First-principles data

Mo((CH3)3CN)2Cl2 adsorbed on Mo(110); rev-vdW-DF2 (remark: some starts fell apart, so it may be short-lived); longest Mo-Cl bond length within the adsorbate 2.78 Å